Relaxed structures from a DFT study of Ca on La's site next to F on O's site in LaAlO3 (R-3c)

They can include metastable forms and reference structures, such as a clean host or a free molecule. Learned potentials proposed many of the starting structures, and made any amorphous part.

A periodic cell (Al32CaFLa31O95, charge +1, net moment 1 μB), relaxed in HSEsol:
160
Lattice="0 0 -12.9794 0 -12.2856 4.3265 -10.6397 6.1428 4.3265" pbc="T T T"
O -1.334 -0.665 -11.791
Al -2.663 -1.456 -10.769
O -1.351 -2.453 -9.877
O -3.992 2.192 -9.815
La -2.663 -4.63 -9.697
O -2.664 -0.106 -9.544
Al -0.007 -3.074 -8.668
O -5.305 -1.422 -7.753
O -0.017 -1.422 -7.753
O -0.025 -10.645 -7.74
O -2.661 -6.038 -7.713
O -7.991 3.182 -7.733
La -2.663 -10.736 -7.561
La -10.589 3.07 -7.584
La -5.322 3.072 -7.571
O -3.995 -8.329 -7.497
O -1.332 -8.333 -7.497
O -6.648 -3.725 -7.486
O -3.988 -3.726 -7.505
O -1.338 -3.723 -7.505
La -2.663 -1.547 -7.544
O -9.315 0.883 -7.498
O -6.653 0.881 -7.496
O -3.996 0.895 -7.486
Al -0.006 -9.212 -6.493
Al -2.663 -4.607 -6.49
Al -5.321 -0.001 -6.498
Al -0.004 -0.001 -6.498
O -1.331 -10.096 -5.488
O -6.7 -5.498 -5.474
O -4.006 -5.482 -5.493
O -1.318 -5.48 -5.493
O -9.311 -0.882 -5.494
O -6.646 -0.896 -5.497
O -3.993 -0.891 -5.499
O -1.33 -0.894 -5.499
O -9.311 3.726 -5.496
O -6.648 3.731 -5.494
La -2.663 -7.667 -5.413
La -5.322 -3.076 -5.414
La -0.002 -3.076 -5.414
La -10.623 -3.035 -5.403
La -7.975 1.54 -5.412
La -2.663 1.535 -5.435
O -5.326 -7.785 -5.257
O -0.003 -7.785 -5.257
O -2.664 -3.185 -5.261
O -7.997 -3.189 -5.25
O -10.628 1.421 -5.247
O -5.334 1.414 -5.245
Al -2.663 -10.741 -4.321
Al -5.329 -6.146 -4.324
Al -7.978 -1.538 -4.331
Al -2.663 -1.54 -4.321
Al -5.325 3.069 -4.329
O -2.661 -9.099 -3.408
O -5.32 -4.5 -3.399
O -0.002 -4.5 -3.399
O -7.964 0.111 -3.402
O -2.66 0.127 -3.436
La -5.305 -0.043 -3.27
La -0.02 -0.044 -3.272
O -1.331 -11.394 -3.159
La -0.004 -9.214 -3.244
O -9.303 -6.789 -3.177
O -6.651 -6.798 -3.161
O -3.993 -6.799 -3.162
O -1.334 -6.796 -3.162
La -7.975 -4.606 -3.24
La -2.663 -4.598 -3.25
O -9.315 -2.187 -3.171
O -6.652 -2.198 -3.171
O -3.994 -2.192 -3.174
O -1.333 -2.195 -3.173
La -10.631 0 -3.237
O -9.318 2.415 -3.16
O -6.665 2.451 -3.176
La -7.986 4.604 -3.247
Al -7.978 -7.676 -2.166
Al -2.663 -7.691 -2.166
Al -5.303 -3.067 -2.156
Al -0.023 -3.067 -2.156
Al -7.961 1.545 -2.174
O -3.989 -8.584 -1.161
O -1.335 -8.582 -1.16
O -6.65 -3.959 -1.166
O -9.311 -3.949 -1.17
Ca -2.664 -1.599 -1.225
O -6.548 0.681 -1.201
O -9.317 5.25 -1.171
La -10.629 -6.125 -1.082
La -5.336 -6.144 -1.099
O -3.981 -3.961 -1.147
O -1.342 -3.965 -1.147
La -7.97 -1.534 -1.098
O -9.264 0.642 -1.148
O -3.889 0.614 -1.134
O -1.431 0.618 -1.135
O -7.988 -6.253 -0.93
O -2.665 -6.293 -0.913
O -5.34 -1.652 -0.922
O -7.972 2.954 -0.924
Al -2.663 -4.686 -0.059
Al 0 -9.216 -0.002
Al -7.984 -4.609 -0.005
Al -10.637 -0.003 0.003
Al -5.299 -0.037 0.021
Al -0.026 -0.038 0.022
Al -7.987 4.605 -0.005
F -2.661 -2.906 0.849
O -5.292 -7.551 0.919
O -0.03 -7.551 0.919
O -7.971 -2.96 0.92
O -5.297 1.641 0.913
La -2.663 -7.698 1.1
La -5.375 -3.072 1.07
O -6.664 -0.643 1.149
La -7.989 1.537 1.086
O -4.013 -9.885 1.184
O -1.313 -9.882 1.186
O -9.313 -5.259 1.157
O -6.651 -5.263 1.155
O -3.974 -5.192 1.174
O -1.353 -5.195 1.174
O -9.316 -0.658 1.165
O -3.994 -0.668 1.19
O -9.315 3.948 1.156
Al -2.663 -10.734 2.124
Al -5.318 -6.127 2.159
Al -0.007 -6.127 2.159
Al -7.986 -1.533 2.16
O -3.972 -2.456 3.104
La -5.342 -9.179 3.25
O -6.652 -7.028 3.159
O -3.988 -7.006 3.164
O -1.336 -7.009 3.164
La -7.989 -4.602 3.241
O -9.315 -2.414 3.159
O -6.651 -2.414 3.157
La -10.628 -0.001 3.227
La -5.336 0.018 3.244
O -9.313 2.186 3.16
O -6.652 2.191 3.157
La -7.994 4.608 3.228
O -2.664 -9.319 3.389
O -10.634 -4.729 3.408
O -5.34 -4.722 3.406
O -7.98 -0.11 3.397
O -10.628 4.49 3.405
Al -2.663 -7.679 4.328
Al -5.318 -3.074 4.312
Al -7.98 1.533 4.321
O -7.998 -6.031 5.251
La -5.335 -6.143 5.416
La -7.979 -1.539 5.406
O -6.652 -8.333 5.482
O -9.301 -3.694 5.477
Al -5.319 -9.212 6.486
Al -8.004 -4.598 6.479
O -9.417 -5.464 7.452

A periodic cell (Al32CaFLa31O95), relaxed in HSEsol:
160
Lattice="0 0 -12.9794 0 -12.2856 4.3265 -10.6397 6.1428 4.3265" pbc="T T T"
O -1.33 -0.666 -11.789
Al -2.661 -1.46 -10.767
Al -5.316 3.069 -10.816
O -1.352 -2.465 -9.877
O -3.991 2.176 -9.819
La -2.661 -4.632 -9.698
O -2.658 -0.117 -9.532
Al -0.006 -3.075 -8.662
O -5.298 -1.419 -7.752
O -0.028 -1.419 -7.751
O -0.005 -10.643 -7.727
O -2.663 -6.039 -7.717
O -7.992 3.184 -7.729
La -5.328 -6.151 -7.561
La -7.98 -1.542 -7.564
La -10.589 3.081 -7.586
La -5.318 3.068 -7.567
O -3.991 -8.335 -7.493
O -1.327 -8.33 -7.494
O -6.648 -3.715 -7.484
O -3.984 -3.72 -7.497
O -1.334 -3.725 -7.497
La -2.661 -1.544 -7.531
O -9.312 0.884 -7.49
O -6.649 0.886 -7.49
O -3.991 0.898 -7.475
Al -0.005 -9.217 -6.489
Al -2.661 -4.607 -6.483
Al -5.319 0.001 -6.488
Al -0.003 0.001 -6.487
O -1.333 -10.105 -5.493
O -6.652 -5.495 -5.489
O -3.993 -5.484 -5.488
O -1.331 -5.488 -5.488
O -9.314 -0.894 -5.496
O -6.653 -0.893 -5.504
O -3.992 -0.889 -5.488
O -1.333 -0.885 -5.489
O -9.314 3.725 -5.491
O -6.653 3.721 -5.489
La -2.661 -7.671 -5.416
La -5.322 -3.068 -5.402
La 0 -3.068 -5.402
La -7.975 1.537 -5.407
La -2.661 1.536 -5.407
O -2.658 -3.18 -5.253
O -5.309 -7.792 -5.248
O -0.007 -7.792 -5.248
O -7.978 -3.188 -5.243
O -10.624 1.413 -5.235
O -5.331 1.414 -5.236
Al -2.661 -10.743 -4.32
Al -5.316 -6.141 -4.323
Al -0.005 -6.141 -4.323
Al -7.979 -1.537 -4.329
Al -2.661 -1.537 -4.305
Al -5.319 3.069 -4.326
O -2.663 -9.091 -3.418
O -5.321 -4.494 -3.396
O -0.006 -4.494 -3.396
O -7.983 0.116 -3.408
O -2.663 0.118 -3.41
La -0.003 -9.218 -3.241
O -9.308 -6.791 -3.16
O -6.649 -6.798 -3.163
O -3.988 -6.785 -3.155
O -1.33 -6.79 -3.155
La -7.98 -4.609 -3.243
La -2.661 -4.578 -3.233
O -9.31 -2.189 -3.161
O -6.648 -2.185 -3.165
O -3.99 -2.192 -3.162
O -1.328 -2.188 -3.162
La -10.633 -0.008 -3.235
La -5.302 -0.018 -3.221
La -0.019 -0.018 -3.221
O -9.31 2.432 -3.158
O -6.65 2.435 -3.157
La -7.98 4.601 -3.237
O -1.328 -11.383 -3.149
Al -7.979 -7.676 -2.162
Al -2.661 -7.686 -2.167
Al -5.299 -3.061 -2.15
Al -0.022 -3.062 -2.15
Al -7.979 1.539 -2.162
Al -2.661 1.517 -2.154
O -3.993 -8.579 -1.174
O -1.331 -8.584 -1.173
O -9.313 -3.957 -1.161
O -6.652 -3.956 -1.163
Ca -2.662 -1.444 -1.202
O -9.312 0.653 -1.163
O -6.652 0.651 -1.163
O -3.993 0.656 -1.16
O -1.332 0.651 -1.16
O -9.311 5.245 -1.177
La -10.628 -6.127 -1.089
La -5.334 -6.139 -1.097
O -3.992 -3.98 -1.141
O -1.332 -3.976 -1.141
La -7.974 -1.526 -1.093
La -5.322 3.066 -1.081
O -7.978 -6.256 -0.921
O -2.658 -6.296 -0.903
O -5.346 -1.652 -0.917
O -7.978 2.955 -0.917
Al -2.661 -4.681 -0.054
Al -0.002 -9.216 0
Al -7.982 -4.609 -0.001
Al -5.3 -0.015 -0.004
Al -0.022 -0.015 -0.004
Al -7.982 4.605 -0.002
F -2.663 -2.898 0.84
O -5.299 -7.546 0.912
O -0.027 -7.547 0.912
O -7.974 -2.958 0.923
O -5.321 1.642 0.926
La -2.661 -7.716 1.102
La -5.373 -3.062 1.067
La -7.981 1.534 1.084
La -2.661 1.515 1.059
O -3.988 -9.863 1.166
O -1.33 -9.867 1.167
O -9.309 -5.261 1.163
O -6.647 -5.254 1.163
O -3.97 -5.189 1.185
O -1.349 -5.185 1.184
O -9.309 -0.651 1.163
O -6.65 -0.652 1.167
O -3.988 -0.661 1.19
O -9.31 3.953 1.161
Al -5.315 -6.132 2.164
Al -0.006 -6.132 2.164
Al -7.982 -1.534 2.165
O -3.972 -2.461 3.102
La 0.001 -9.22 3.245
O -6.65 -7.032 3.156
O -3.987 -7.022 3.162
O -1.337 -7.017 3.161
La -7.986 -4.606 3.246
O -9.311 -2.417 3.164
O -6.65 -2.422 3.162
La -10.627 0.004 3.229
La -5.333 0.016 3.238
O -9.311 2.182 3.163
O -6.651 2.19 3.165
O -2.658 -9.324 3.399
O -10.625 -4.729 3.417
O -5.332 -4.73 3.418
O -7.978 -0.113 3.405
O -10.609 4.491 3.409
Al -2.661 -7.684 4.329
Al -5.315 -3.075 4.317
Al -7.979 1.534 4.326
O -7.983 -6.027 5.245
O -6.648 -8.327 5.491
O -9.308 -3.703 5.496
Al -7.982 -4.604 6.491
O -9.313 -5.487 7.49
La -7.987 -7.669 7.56
